Computed values

Q: What does r2SCAN+rVV10 give for one He atom in amorphous phase of MgAl2O4 (at one cell's bottleneck, in a ring of 3 Al, 1 Mg and 4 O atoms, centred 1.67 Å from the nearest atom of the undisturbed glass, closest contact He to Al 2.06 Å, at the transition state) (remark: a learned potential made the glass)?
A: The QTAIM charge of He is -0.06 e, the largest single-atom displacement of the glass network is 0.42 Å and the deformation energy of the glass is 0.39 eV.

Task: estimate the r2SCAN+rVV10 result for one He atom in amorphous phase of Y2Si2O7 (site of lowest insertion energy in one supercell, nearest atom of the unperturbed glass 2.54 Å from its center, tightest contact He–Y 2.54 Å, thermal motion neglected) (remark: a learned potential made the glass).
Answer: QTAIM charge of He -0.02 e, largest single-atom displacement of the glass network 0.06 Å and deformation energy of the glass 0.01 eV